Simulation summary

* β-Ga$_{2}$O$_{3}$ [C2/m], complex formed by interstitial Ga and Ga-site Ca (Ga$_\text{i}$–Ca$_\text{Ga}$), charge +1, spin 1/2, on the Ga site with 6 O at a mean 2.00 Å, about C1 symmetry, nucleus: Ga with 4 O at 1.82 to 2.12 Å and 1 Ga at 2.47 Å, part of the defect and with the most spin: PBEsol on HSE06 geometries (remark: this charge is never the stable one) C$_{Q}$(⁶⁹Ga) -20.6 MHz, net spin within the atom's Voronoi cell 0.218 electrons
* rock-salt MgO, complex formed by Mg-site Na and Mg-site B (Na$_\text{Mg}$–B$_\text{Mg}$), charge -1, spin 1/2, about Cs symmetry, nucleus: O with 5 Mg at 1.95 to 2.05 Å, 2.75 Å from the atom with the most spin, mean of 2 alike: HSE PAW-sphere p spin population of the atom 0.021 electrons
* GaSb-I, Ga-site As (As$_\text{Ga}$), at the chemical-potential limit giving the lowest formation energy, Δμ(As) = -0.46 eV, Δμ(Ga) = -0.42 eV (elemental references): r²SCAN+rVV10 with HSE06 band edges (remark: an unsure finite-size correction; not checked against measurements) formation energy (charge -1, Fermi level at VBM) 3.05 eV, formation energy (charge -2, Fermi level at VBM) 4.36 eV
* cleavage of the SiH$_{2}$-Si back bond (the Si-Si bond) by aqueous F⁻ and NH$_{4}$⁺ on an edge of a ten-atom Si cluster capped with H, representing a Si(100) face, microsolvated by 3 additional H2O, c(preassociated etchant) = 1 mol/L, associative path: r²SCAN-D4/SMD//B3LYP-D4 (remark: this method missed its lab check) ΔG‡(25 °C, largest rise from reactants or any earlier minimum) 99.2 kJ mol⁻¹, log₁₀(k$_{TST}$/s⁻¹) per bond (25 °C, [preassociated etchant] = 1 M) -4.6
* GaN(0001) surface precovered with 3/4 ML OH and 1/4 ML H$_{2}$O atop Ga, with 7.6 HCl per nm² then adsorbed, cell area 1.05 nm²: HSE06//r²SCAN+rVV10 (remark: a rebuilt layer, which a real surface needn't reach; the polar slab has an unscreened field; the starting surface has a lower form) shift of the vacuum level from the unmodified surface, relative to the potential deep in the slab 1.33 eV
* bixbyite O$_{3}$Y$_{2}$, Y-site Cu (Cu$_\text{Y}$), charge +1, spin 1/2, on the Y site with 6 O at a mean 2.28 Å, about C1 symmetry, nucleus: Y with 6 O at 2.21 to 2.44 Å, 2.33 Å from the atom with the most spin: HSE net spin within the atom's Voronoi cell -0.007 electrons, integrated s spin density inside the atomic PAW sphere -0.001 electrons, PAW-sphere p spin population of the atom -0.005 electrons, integrated d spin density inside the atomic PAW sphere -0.008 electrons, N$_{f}$↑ − N$_{f}$↓ in the atom's PAW sphere 0.001 electrons
* Cu [Fm$\bar{3}$m], Ga randomly substituted for Cu, N$_{defects}$/N$_{sites}$ = 12.0/100: r²SCAN on PBEsol geometries electronic density of states at the Fermi energy, N(E$_{F}$) 0.28 states/(eV atom)
* amorphous In-Ga-Zn oxide (In:Ga:Zn = 10:1:1), O atom (bonded to 4 In; 3.02 Å from the defect) at interstitial H (charge -1; as H on metal; nearest metals In at 1.7 Å, Zn at 2.2 Å, Ga at 3.0 Å, In at 3.1 Å and In at 3.5 Å): r²SCAN (remark: not checked against measurements; a learned potential made the glass; usually not the lowest form at this charge; includes a lasting rearrangement of the glass; without the cell's charged background, about 0.2 eV higher per unit of positive charge; with the core hole its sign may differ) initial-state chemical shift of the O 1s binding energy from its mean in the defect-free film -0.09 eV, initial-state O 1s core-level shift (CLS) from the same atom's binding energy in the pristine structure -0.21 eV
* the aqueous equilibrium [VO(H2O)5]²⁺ + C2O4²⁻ ⇌ [VO(C2O4)(H2O)3] + 2 H2O, ligand, in any protonation state: oxalate: LC-ωPBE-D3(BJ)/SMD//B3LYP-D4 with no outer waters (remark: the same calculation in ωB97M-V/SMD missed its lab check; the method's mean absolute error on like measurements is 10.4 log units) log10 of the complex formation constant at 25 °C 21.8
* Au_i in amorphous HfSiO$_{4}$, q = +1, ensemble mean over amorphous models, lowest-energy site in each: r²SCAN (remark: a learned potential made the glass) net Bader charge of Au 0.49 e, net magnetic moment (spin) 0.0 μB
* Aurivillius-phase Bi$_{2}$O$_{9}$SrTa$_{2}$ [Cmc2$_{1}$], Bi-site Ca (Ca$_\text{Bi}$): HSE (remark: the host's gap is unsure; set by a bond between the host's own atoms, which hardly bind the guest; not checked against measurements) transition level (+/−) above E$_{v}$ 0.96 eV, transition level (+/−) below E$_{c}$ 2.80 eV
* rutile SnO2 [P42/mnm], Cr on Sn's site, charge +2, spin 1, about C2v symmetry, nucleus: O with 1 Cr at 1.88 Å and 2 Sn at 2.13 to 2.16 Å, 1.88 Å from the atom with the most spin, mean of 4 alike: DD-PBE0 on HSE06 geometries (remark: the sign means little, as η is near 1) ¹⁷O NQCC 4.12 MHz
* Ta(CH$_{3}$)$_{2}$(NH)(ads) → Ta(CH$_{3}$)$_{2}$(ads) + NH(ads) on ε-TaN(10$\bar{1}$1) (N termination): RPBE//rev-vdW-DF2 (remark: this method puts whole depositions too far uphill) ΔE of reaction with adsorbates at infinite separation 0.43 eV
* In at the coincidence interface of Mo(110) with TiN(001), most stable site, one solute atom per 0.84 nm², matched at 12:10 surface cells, rotated by 26.2°, TiN strained by -1.9% and -4.1%: r²SCAN (remark: an idealized interface, with no sites tried inside the TiN) d$_{min}$(In-Mo) at the In solute 2.79 angstrom, q$_{Bader}$ of the In solute 0.04 e, Voronoi volume of the In solute 18.9 Å³
* zinc-blende CSi, C-site Ca (Ca$_\text{C}$), charge state +2, off-center Ca, free-carrier scattering neglected, defect concentration 1×10²⁰ cm⁻³: HSE06 (partly with r²SCAN force constants) + T-matrix and Boltzmann transport (remark: the same calculation in r2SCAN missed its lab check on dopants that give free carriers; the defect's scattering is probably a little low; may not be converged in the phonon mesh; from a small supercell, whose images affect the defect strongly) phononic thermal conductivity k$_{ph}$ at 200 K 256 W/m·K, phononic thermal conductivity k$_{ph}$ at 400 K 152 W/m·K, phononic thermal conductivity k$_{ph}$ at 600 K 112 W/m·K
* gaseous AsMe2(iPr), name: isopropyldimethylarsine: binary-encounter-Bethe (BEB) theory on G0W0 levels//ωB97X-D3(BJ) (remark: not checked against measurements) peak position of the electron-impact ionization cross section 68 eV
* In-Ga-O in the amorphous phase (In:Ga at. ratio 1:1), In atom (with a share of the trapped electrons; neighbours O at 2.11, 2.14, 2.28, 2.29 and 2.47 Å; nearest metal Ga at 2.69 Å; 2.0 Å from the defect) at an O vacancy holding one H (charge -1; as H on metal; the missing O was bonded to 3 In and 1 Ga; nearest metals Ga at 1.7 Å, In at 2.0 Å, In at 2.4 Å, In at 2.7 Å and In at 2.9 Å): HSE06 ΔSCF on r²SCAN geometries (remark: not checked against measurements; a learned potential made the glass; the structure isn't a minimum in HSE06; it may ionize in a larger cell; metals trap two of the electrons, and in HSE06 such forms are almost never as stable as charge +1; without the cell's charged background, about 0.2 eV higher per unit of positive charge) In 3d binding energy relative to the average for indium in the defect-free film -1.00 eV
* isolated Pd adatom on Ag(100): r²SCAN+rVV10 (remark: this method missed its lab check on metal adatoms) ΔE$_{ads}$ from the free atom (negative = exothermic) -3.500 eV
* β-Si$_{3}$N$_{4}$(0001) surface with 6.0 NH$_{2}$/nm² and 6.0 NH/nm², one impact of a neutral 25 eV Ar atom, incident along the normal, on a line that passes 1.55 Å from H 0.1 Å above the top and 0.40 Å from H 0.8 Å below the top, slab at 0 K, at the moment of the greatest force on the projectile: PBEsol on r²SCAN geometries (remark: not checked against measurements; one trajectory, not a mean) PE vs. resting slab + distant projectile 9.96 eV
* octafluorocyclobutane adsorbed on amorphous HfO2 with 6.7 F per nm², adsorbed as the whole molecule, 0.84 per square nanometre: ωB97M-V//r²SCAN+rVV10 (remark: not checked against measurements; one small patch, and a learned potential made the glass; the surface is metastable, as it has a lower form) adsorption energy (negative if bound) -0.72 eV
* single MoS$_{2}$ sheet, one impact of a neutral 50 eV Ar atom, incident angle 75° (0° = normal), undeflected path 1.74 Å from one S and 1.81 Å from a second, both in the topmost layer, sample at 0 K: r²SCAN molecular dynamics (remark: the error in the total energy is over a tenth of the energy lost; one trajectory, not a mean) total kinetic energy of the atoms remaining at the end of the 188 fs trajectory 1.42 eV, end-of-run PE gain (after 188 fs) 2.13 eV, cumulative energy removed by heat-bath damping at the end of the run (t = 188 fs) 0.15 eV
* Cp–SiI$_{3}$ bond breaking, cyclo[CH(SiI$_{3}$)CHCHCHCH]* → (Cp)* + SiI$_{3}$*, on Ni/Si-terminated NiSi (010) (lattice parameters b < a < c): rev-vdW-DF2 (remark: not checked against measurements; an adsorbate has partly split) ΔE of reaction with adsorbates at infinite separation -1.15 eV
* clean anatase TiO$_{2}$(101), C atom (bonded to 3 H and C; one of 2 alike) of intact adsorbed acetone, θ = 0.86 nm⁻²: r²SCAN+rVV10 smallest bonded C–H distance 1.09 angstrom, C-H bond length (max) 1.10 angstrom, d(C–C) 1.49 angstrom, Δz above the uppermost heavy atom of the adsorbate-free surface 2.7 angstrom
* aqueous-phase scission of the germanium–oxygen bond in Ge(OH)-OGeOH (a molecular model for GeO) by the F⁻ ion, 1 M etchant, 3 more waters treated explicitly, associative channel: ωB97M-V/SMD//B3LYP-D4 (remark: this method missed its lab check; the change with temperature is unreliable; counts from a minimum that may not be reached) Δ‡G at 80 °C (greatest increase from the reactants or any preceding local minimum, counting those off the path) 63.3 kJ mol⁻¹, decadic logarithm of the Eyring–Polanyi rate per bond in s⁻¹ at 80 °C with etchant at 1 mol dm⁻³ 3.5